Computed values

With r2SCAN+rVV10, we obtain for the band of the Si-O stretch of OH bonded to Si (mixed with the motion of the slab's own bonds; 2 modes per cell) at the reacting site before the step O-HfCl3* + NH3 → O-HfCl2(NH2)* + HCl (earlier: HfCl4 binds at O-H and loses Cl as HCl) on α-cristobalite SiO2(101) with 4.9 single silanols per nm² (1.6 nm² cell) (remark: not checked against measurements) an IR intensity per cell with the field normal to the surface of 15 km/mol.
With DFT (PBEsol), we obtain for the band of the C-H stretch of CH bonded to two C and Ru (4 modes per cell) at the reacting site after the step N-H* + Ru(EtCp)(dmpd) → N-Ru(EtCp)* + Hdmpd (dmpd = 2,4-dimethylpentadienyl) on β-Si3N4(0001) with 6.0 NH2/nm² and 6.0 NH/nm² (A_cell = 1.5 nm²) (remark: not checked against measurements; the product may have lower forms; rough, from few k-points) an infrared intensity per cell, sum of the two in-plane polarizations of 25 km/mol.
Calculations on the band of the antisymmetric deformation of SiH3 bonded to Si (2 modes per cell) at the reacting site after the step SiH3CH3(g) → SiH3* + CH3* (at the two atoms of one dimer (bare Si and bare Si)) on Si(001)-2×1 with adsorbed H on all spectator sites (A_cell = 2.4 nm²) with DFT (PBEsol) (remark: not checked against measurements; the product may have lower forms) yield an IR intensity per cell with the field normal to the surface of 1.5 km/mol.